First-principles data

Interstitial Na in ScAl7N8 (Cm) (an ordered alloy, with the pure elements as reservoirs) was studied in r²SCAN with HSE06 band edges (remark: a lower state may be missing; not checked against measurements), where its formation energy with Fermi level in mid gap equals 3.35 eV and its most stable charge with Fermi level in mid gap equals 1 e.